DFT results

distorted-rutile NbO2 (I41/a), ion: O, by: vacancy, charge: 0, directions: 3 by r²SCAN (on a learned potential's structures, which DFT didn't relax again where its forces were small, with any size correction from that potential's own relaxations) → O vacancy migration barrier for 3D diffusion in a neutral cell 1.35 eV
Gd3Ga5O12 garnet, ion: O, by: vacancy, charge: 0, directions: 3 by r²SCAN (on a learned potential's structures, which DFT didn't relax again where its forces were small, with any size correction from that potential's own relaxations) → O vacancy migration barrier for 3D diffusion in a neutral cell 2.42 eV